low-density amorphous InGaZnO4 (5.24 g/cm³), O atom (neighbours In at 2.13 Å (which has 5 O), In at 2.15 Å (6 O), In at 2.16 Å (6 O)), undefected host, quenched structure no. 2, broadening width 1 eV, energies corrected to reproduce the experimental peak in ZnO; LAK with a full core hole on r2SCAN geometries (remark: such values missed their lab check; a learned potential made the glass); oxygen K-edge photoabsorption onset (defined by σ reaching 0.25 Mb): 531.33 eV; E_centroid (O K-edge XAS, 528–548 eV): 538.14 eV; energy of the 1st of 3 peaks in the oxygen K-edge X-ray absorption spectrum: 533.3 eV; energy of the 2nd of 3 maxima in the oxygen K-edge X-ray absorption spectrum: 538.3 eV; O K-edge photoabsorption peak location (no. 3 of 3): 543.8 eV
α-quartz SiO2 in P3221, Al on Si's site next to N on O's site, charge 0, spin 1, about C1 symmetry, nucleus: O with 2 Si at 1.59 to 1.62 Å, 2.61 Å from the atom with the most spin; r2SCAN on HSE06 geometries (remark: in a test radical the isotropic part was over 25% off the all-electron value); ¹⁷O Fermi contact term: -10.0 MHz; axial component of the ¹⁷O hyperfine tensor, (A∥ − A_iso)/2: -3.21 MHz